Calculated properties

r2SCAN on r2SCAN+rVV10 geometries predicts that a surface Hf atom (bonded to 6 O; 1.9 Å below the surface's top heavy atom; one of 6 alike) of monoclinic HfO<sub>2</sub>(-111) hydroxylated to 2.3 bridged and 2.3 terminal OH groups/nm² has a ground-state partial charge on Hf from Bader analysis of 2.62 e and a Q<sub>Bader</sub> of Hf (final state, incl. core-hole charge) of 2.76 e.